- NbLi2K3F9 [P-3m1, #164]: DFT-r2SCAN θCW -0.54 K
- VMg3I8 [R-3m, #166]: r²SCAN+U+rVV10 θCW -8.7 K
- CsHgPd2F8 [P-1]: DFT-r2SCAN θCW 258 K
- Co6La12Sr [Im-3, #204]: DFT-r2SCAN θCW 156 K
- MnAs4S7 [C2/m, #12]: r²SCAN+rVV10 θCW -95 K
- Sc8Sn [I4/mmm]: DFT-r2SCAN θCW 230 K
- MnAgKI4 [I-4, #82]: r²SCAN+U+rVV10 θCW -5.8 K
- Ru3MnV4 [P4/mmm, #123]: DFT-r2SCAN θCW -2580 K, bandwidth of the spin-wave dispersion 749 meV